Simulation summary

1. MoGe in Pnma: DFT-r2SCAN E_form -0.03 eV/atom
2. Fe5Hg in Cmmm: MACE-MPA-0 (machine-learned potential) E_form 0.27 eV/atom